## α-cristobalite SiO2(101) with 4.9 single silanols per nm², band of the O-H stretch of OH bonded to Si (one mode per cell) at the reacting site after the step Ge-O-H* + HfCl4 → Ge-O-HfCl3* + HCl (earlier: GeCl4 binds at O-H and loses Cl as HCl, then H2O replaces the grafted group's Cl with OH, releasing HCl (three times)), 1.6 nm² cell
DFT-PBEsol results
remark: not checked against measurements; the product may have lower forms
absolute IR intensity A per cell (E-field perpendicular to the surface): 0.0 km/mol